{"formula": "RaAgSF", "sg": "P4/nmm", "case": "Cd_Ag center, 1 out of 8", "xc": "r²SCAN", "lattice constant a [Å]": 4.343, "c-axis length [Å]": 9.671, "average bond length at the dopant site (4 nearest neighbors) [Å]": 2.724, "per-atom volume change ΔV/V0 [%]": 1.733}